DFT results

Lu$_{2}$RhTl (P4/mmm, tetragonal) / r2SCAN+rVV10 / K$_{0}$: 92 GPa
Sc$_{3}$Cu$_{3}$Sb$_{4}$ (I$\bar{4}$3d, cubic) / DFT (r2SCAN) / K$_{0}$: 87 GPa